{"formula": "AsNaSr", "sg": "P-62m", "case": "electrons in the conduction band", "xc": "r2SCAN + spin-orbit coupling", "largest ratio of power factor to scattering time at 300 K [×10¹⁰ W/(m K² s)]": 3.4, "largest ratio of power factor to scattering time at 600 K [×10¹⁰ W/(m K² s)]": 12, "largest ratio of power factor to scattering time at 900 K [×10¹⁰ W/(m K² s)]": 23}
{"formula": "CaRh2YZn", "sg": "Imm2", "xc": "DFT (r2SCAN)", "max. phonon frequency [1/cm]": 243, "phonon band center [1/cm]": 135, "first-moment Debye temperature [K]": 259, "width of the widest forbidden frequency range between phonon bands [1/cm]": 0, "vibrational energy at 0 K [meV atom⁻¹]": 25.1, "c_V(298 K) [J/g·K]": 0.299}
{"formula": "NbO12P4", "sg": "C2/c", "xc": "DFT (r2SCAN)", "remark": "without LO-TO splitting", "highest phonon wavenumber at q = 0 (without LO–TO splitting) [1/cm]": 1351}
{"formula": "B3O6Sb", "sg": "C2", "xc": "DFT (r2SCAN)", "hole Fröhlich mass [m_0]": 3.1, "electron effective mass in the Fröhlich model [m_0]": 0.92}
{"formula": "K3AuO (potassium auride oxide)", "sg": "Pm-3m", "xc": "r2SCAN + spin-orbit coupling", "remark": "The undoped crystal's own electrons and holes change the coefficient by 10 μV/K or more up to 10¹⁹ per cm³ at 600 K and up to 10²⁰ at 900 K, and the second set's often at heavier doping and lower temperature too. Those values, of which some even have their sign reversed, hang on the gap, and on giving electrons and holes the same relaxation time. r2SCAN usually makes a gap too narrow. HSE06 gives these bands a gap of 1.39 eV", "Seebeck coefficient S (undoped, DOS scattering, 600 K) [uV/K]": -526, "Seebeck coefficient S (undoped, DOS scattering, 900 K) [uV/K]": -354}
{"formula": "PbIBr", "sg": "Pnma", "xc": "r2SCAN+rVV10", "max. phonon frequency [1/cm]": 145, "highest zone-centre LO frequency [1/cm]": 145, "phonon band center [1/cm]": 74, "first-moment Debye temperature [K]": 142, "width of the widest forbidden frequency range between phonon bands [1/cm]": 0, "vibrational energy at 0 K [meV atom⁻¹]": 13.8}
{"formula": "Hf2N4Zr", "sg": "Cmcm", "case": "Zr 3d core-level photoemission, reference: zirconium, in space group 194", "xc": "DFT (r2SCAN)", "binding energy below the valence band edge [eV]": 180.10, "core-level shift [eV]": 1.30, "initial-state contribution to the core-level shift [eV]": 0.12, "relaxation contribution to the binding energy shift [eV]": 1.17}
{"formula": "AlFO4Sr3", "sg": "I4/mcm", "xc": "DFT (r2SCAN)", "max. phonon frequency [1/cm]": 824, "highest zone-centre LO frequency [1/cm]": 824, "phonon band center [1/cm]": 299, "first-moment Debye temperature [K]": 574, "width of the widest forbidden frequency range between phonon bands [1/cm]": 191, "vibrational energy at 0 K [meV atom⁻¹]": 55.6}
{"formula": "B2O4Pd", "sg": "I-42d", "case": "electrons in the conduction band", "xc": "HSE06 + spin-orbit coupling", "thermopower S with 1e+18 carriers/cm³ at 600 K [uV/K]": -644, "thermopower S with 1e+19 carriers/cm³ at 600 K [uV/K]": -446, "thermopower S with 1e+20 carriers/cm³ at 600 K [uV/K]": -253, "thermopower S with 1e+21 carriers/cm³ at 600 K [uV/K]": -87}
{"formula": "Sr-åkermanite (distrontium magnesium disilicate)", "case": "at 300 K", "xc": "DFT (r2SCAN)", "median free path ℓ of the phonons that carry heat [nm]": 30, "thermal-conductivity-weighted median phonon group velocity [km s⁻¹]": 3.2, "median relaxation time of heat-carrying phonons [ps]": 8.0}
{"formula": "GaV3O9", "sg": "C2/c", "xc": "DFT (r2SCAN)", "maximum polar-mode LO frequency ω_LO [1/cm]": 1054}
{"formula": "4H-SrMnO3", "sg": "P63/mmc", "xc": "r2SCAN+U", "remark": "has imaginary modes", "most imaginary phonon frequency [1/cm]": -51, "max. phonon frequency [1/cm]": 829}
{"formula": "CdAl4As4S", "sg": "R3m", "case": "at 300 K", "xc": "DFT (r2SCAN)", "lattice thermal conductivity (k_L) [W/mK]": 20, "κ_lat without phonon-isotope scattering [W/mK]": 20, "lattice contribution to the thermal conductivity with 100 nm grains [W/mK]": 9.4, "phononic thermal diffusivity [mm²/s]": 13, "constant-volume heat capacity [MJ/(m³ K)]": 1.58, "anharmonic phonon linewidth as a percentage of phonon frequency (weighted by heat capacity)": 0.56}
{"formula": "BY", "sg": "R-3m", "xc": "DFT (r2SCAN)", "TCR at 300 K [% per K]": 0.40, "electrical resistivity at 77 K [μΩ cm]": 5.6, "electrical resistivity ρ at 300 K of a 8 nm wire oriented along the most favourable of the three axes [μΩ cm]": 47, "current-weighted MFP at 300 K [nm]": 3.1, "τ_Drude (300 K) [fs]": 6.6, "κ_el at 300 K from the Wiedemann–Franz relation [W/mK]": 17}
{"formula": "AsBaMgPSr", "sg": "Cmc21", "xc": "r2SCAN+rVV10 and r2SCAN", "elastic stiffness C11 [GPa]": 95.6, "elastic stiffness C12 [GPa]": 31.2, "elastic stiffness C13 [GPa]": 24.2, "elastic stiffness C22 [GPa]": 79.0, "elastic stiffness C23 [GPa]": 30.6, "elastic stiffness C33 [GPa]": 53.6}
{"formula": "C14H24FeKN8", "sg": "I4/m", "xc": "r2SCAN+rVV10 and HSE06", "frequency of the strongest IR mode [1/cm]": 2140, "integrated IR intensity (strongest peak) [km/mol]": 516, "total intensity of the IR-active modes [km/mol]": 2549, "maximum polar-mode LO frequency ω_LO [1/cm]": 3196}